Simulation summary

- Si at the Σ9 (114)[1-10] symmetric tilt grain boundary in bcc W, one solute atom per 0.85 nm²: DFT-r2SCAN (remark: this method missed its lab check) solute binding energy at the most stable site relative to a substitutional site in bulk W, negative if bound -1.72 eV
- F-segregated W(001)/TiN(001) coincidence interface, area per solute 0.80 nm², supercell with 8:9 surface cells, rotation angle 45°, in-plane strains in TiN of -0.2% and -0.2%: RPBE (remark: not checked against measurements; an idealized interface, with no sites tried inside the TiN) solute binding energy at the most stable site relative to a substitutional site in bulk W, negative if bound -4.72 eV